Calculated properties

zinc-blende ZnSe (space group F-43m), interstitial Se; r²SCAN with HSE06 band edges; number of unpaired electrons per defect of charge +1 1; number of unpaired electrons per defect of charge 0 0.00
CsSb(PO4)2 (space group P-3), fluorine at the oxygen position (FO), Wyckoff position 2d (1/3, 2/3, 0.15); r²SCAN with HSE06 band edges; number of unpaired electrons per defect of charge +1 0.00; number of unpaired electrons per defect of charge 0 1; number of unpaired electrons per defect of charge -1 0.00
Ga2GeSe (space group I-42d), gallium vacancy (VGa); r²SCAN with HSE06 band edges; number of unpaired electrons per defect of charge +1 0.00; number of unpaired electrons per defect of charge -1 0.00; number of unpaired electrons per defect of charge -2 1
orthorhombic SiS2 (space group Ibam), sulfur vacancy (VS); r²SCAN+rVV10 with HSE06 band edges (remark: further charges may be stable); number of unpaired electrons per defect of charge 0 0.00; number of unpaired electrons per defect of charge -1 1
double perovskite Ca2ScSbO6, calcium antisite on the scandium site (CaSc); r²SCAN with HSE06 band edges; number of unpaired electrons per defect of charge +1 0.00; number of unpaired electrons per defect of charge 0 1; number of unpaired electrons per defect of charge -1 0.00
Ba3(PO4)2 (space group R-3m), potassium at the barium position (KBa), 6c position, (x, y, z) = (0, 0, 0.21); r²SCAN with HSE06 band edges (remark: further charges may be stable); number of unpaired electrons per defect of charge 0 1; number of unpaired electrons per defect of charge -1 0.00
Si5O(PO4)6 (space group R-3), arsenic at the silicon position (AsSi), 6c position, (x, y, z) = (0, 0, 0.18); r²SCAN with HSE06 band edges; number of unpaired electrons per defect of charge +1 0.00; number of unpaired electrons per defect of charge 0 1; number of unpaired electrons per defect of charge -1 0.00
LaMg3Bi3 (space group R-3), lanthanum antisite on the magnesium site (LaMg); r²SCAN+rVV10 with HSE06 band edges; number of unpaired electrons per defect of charge +1 0.00; number of unpaired electrons per defect of charge 0 1
CaMg2N2 (space group P-3m1), calcium antisite on the magnesium site (CaMg); r²SCAN with HSE06 band edges; number of unpaired electrons per defect of charge +1 1; number of unpaired electrons per defect of charge 0 0.00
tetragonal PbTiO3 (space group P4mm), fluorine at the oxygen position (FO), site 1b, x/a = 0.5, y/b = 0.5, z/c = 0.84; r²SCAN with HSE06 band edges (remark: further charges may be stable); number of unpaired electrons per defect of charge +1 0.00; number of unpaired electrons per defect of charge 0 1
HoTaO4 (space group C2/c), tungsten at the tantalum position (WTa); r²SCAN with HSE06 band edges (remark: further charges may be stable); number of unpaired electrons per defect of charge +1 0.00; number of unpaired electrons per defect of charge 0 1; number of unpaired electrons per defect of charge -1 2; number of unpaired electrons per defect of charge -3 0.00
SrSbS2F (space group P-1), Te on Sb's site, site 2i at 0.23 0.96 0.37; r²SCAN+rVV10 with HSE06 band edges; number of unpaired electrons per defect of charge +1 0.00; number of unpaired electrons per defect of charge 0 1; number of unpaired electrons per defect of charge -1 0.00
HfO2 (space group Pca21), manganese interstitial defect (Mn_i); r²SCAN with HSE06 band edges (remark: further charges may be stable); number of unpaired electrons per defect of charge +4 3; number of unpaired electrons per defect of charge +3 2; number of unpaired electrons per defect of charge +2 1; number of unpaired electrons per defect of charge -1 0.00; number of unpaired electrons per defect of charge -2 1; number of unpaired electrons per defect of charge -3 0.00
Ca2PdO4 (space group Pbam), Pd vacancy; r²SCAN with HSE06 band edges (remark: further charges may be stable); number of unpaired electrons per defect of charge 0 2; number of unpaired electrons per defect of charge -1 3; number of unpaired electrons per defect of charge -2 2; number of unpaired electrons per defect of charge -3 1; number of unpaired electrons per defect of charge -4 0.00
Ag2Ga2TeSe3 (space group C2), gallium vacancy (VGa); r²SCAN+rVV10 with HSE06 band edges (remark: further charges may be stable); number of unpaired electrons per defect of charge +2 1; number of unpaired electrons per defect of charge 0 1; number of unpaired electrons per defect of charge -1 2; number of unpaired electrons per defect of charge -2 1; number of unpaired electrons per defect of charge -3 0.00
NaCa2Si3O8(OH) (space group P-1), interstitial Si; r²SCAN with HSE06 band edges; number of unpaired electrons per defect of charge +4 0.00; number of unpaired electrons per defect of charge +2 0.00; number of unpaired electrons per defect of charge +1 1; number of unpaired electrons per defect of charge 0 0.00; number of unpaired electrons per defect of charge -1 1; number of unpaired electrons per defect of charge -2 0.00
ordered CdTe0.5Se0.5 (space group P-4m2), europium at the cadmium position (EuCd); r²SCAN+rVV10 with HSE06 band edges; number of unpaired electrons per defect of charge +1 6; number of unpaired electrons per defect of charge 0 7
BaZr2F10 (space group C2/c), tantalum at the zirconium position (TaZr); r²SCAN with HSE06 band edges; number of unpaired electrons per defect of charge +1 0.00; number of unpaired electrons per defect of charge 0 1
BaZn2(AsO4)2 (space group P21/c), arsenic vacancy (VAs), 4e site (0.06, 0.09, 0.74); r²SCAN with HSE06 band edges; number of unpaired electrons per defect of charge -3 0.00
GeSe2 (space group Fdd2), bromine at the selenium position (BrSe), site 16b, x/a = 0.09, y/b = 0.23, z/c = 0.09; r²SCAN+rVV10 with HSE06 band edges; number of unpaired electrons per defect of charge +1 0.00; number of unpaired electrons per defect of charge 0 1; number of unpaired electrons per defect of charge -1 0.00
V2O5 (space group Cc), hydrogen interstitial defect (H_i); r²SCAN with HSE06 band edges (remark: further charges may be stable); number of unpaired electrons per defect of charge +1 0.00; number of unpaired electrons per defect of charge 0 1
Ga7BN8 (space group Cm), Cr on Ga's site, site 4b at 0.34 0.24 0.17; r²SCAN with HSE06 band edges; number of unpaired electrons per defect of charge +3 0.00; number of unpaired electrons per defect of charge +2 1; number of unpaired electrons per defect of charge +1 2; number of unpaired electrons per defect of charge 0 3; number of unpaired electrons per defect of charge -1 4
chalcopyrite-ordered GaSb0.5As0.5, interstitial antimony (Sb_i); r²SCAN+rVV10 with HSE06 band edges; number of unpaired electrons per defect of charge +1 0.00; number of unpaired electrons per defect of charge 0 1; number of unpaired electrons per defect of charge -1 0.00
wolframite-type GaTaO4, hydrogen interstitial defect (H_i); r²SCAN with HSE06 band edges (remark: further charges may be stable); number of unpaired electrons per defect of charge +1 0.00; number of unpaired electrons per defect of charge 0 1
SrLaInO4 (space group Pca21), indium vacancy (VIn); r²SCAN with HSE06 band edges (remark: further charges may be stable); number of unpaired electrons per defect of charge +1 0.00; number of unpaired electrons per defect of charge -2 1; number of unpaired electrons per defect of charge -3 0.00
AgMgGaSe3 (space group Cm), silver antisite on the magnesium site (AgMg); r²SCAN+rVV10 with HSE06 band edges; number of unpaired electrons per defect of charge 0 1; number of unpaired electrons per defect of charge -1 0.00
Na8GeAs4 (space group Fd-3m), Al on Ge's site; r²SCAN with HSE06 band edges (remark: further charges may be stable); number of unpaired electrons per defect of charge 0 1; number of unpaired electrons per defect of charge -1 0.00
tilasite (CaMg(AsO4)F), lithium at the magnesium position (LiMg); r²SCAN with HSE06 band edges; number of unpaired electrons per defect of charge +2 1; number of unpaired electrons per defect of charge +1 0.00; number of unpaired electrons per defect of charge 0 1; number of unpaired electrons per defect of charge -1 0.00
Ca2BiVO6 (space group Cmc21), silicon at the vanadium position (Si_V); r²SCAN with HSE06 band edges (remark: further charges may be stable); number of unpaired electrons per defect of charge 0 1; number of unpaired electrons per defect of charge -1 0.00
SI2O6 (space group C2/c), carbon at the oxygen position (CO), frac. coords [0.02, 0.36, 0.15], Wyckoff symbol 8f; r²SCAN+rVV10 with HSE06 band edges (remark: further charges may be stable); number of unpaired electrons per defect of charge 0 0.00; number of unpaired electrons per defect of charge -1 1; number of unpaired electrons per defect of charge -2 0.00
Li3SbO4 (space group P2/c), nickel at the lithium position (NiLi), 2e site (0, 0.65, 0.25); r²SCAN with HSE06 band edges (remark: further charges may be stable); number of unpaired electrons per defect of charge +3 0.00; number of unpaired electrons per defect of charge +2 1; number of unpaired electrons per defect of charge +1 2; number of unpaired electrons per defect of charge 0 1
M'-type LuTaO4, magnesium at the lutetium position (MgLu); r²SCAN with HSE06 band edges (remark: further charges may be stable); number of unpaired electrons per defect of charge 0 1; number of unpaired electrons per defect of charge -1 0.00